crystal; symmetry; case; theory; remark; formation enthalpy [eV]
Al3ZnSc2; Pmm2; neutral Zn vacancy, vs. pure elements, 36 atoms/cell; SevenNet-l3i5 (machine-learned potential); -; 1.57
Ni4Ag3In3; P-3m1; neutral In-on-Ag antisite (11-fold site), 30-atom cell, from the pure elements; MACE-MPA-0 (machine-learned potential); -; -0.71
NiPdScMg; F-43m; neutral Ni vacancy, vs. pure elements, 32 atoms/cell; MACE-MPA-0 (machine-learned potential); -; 0.77
La6CaTe8; I4/mmm; neutral interstitial H, vs. pure elements, 30 atoms/cell; HSE06; doubtful: it includes the strain energy of another functional's geometry; -0.03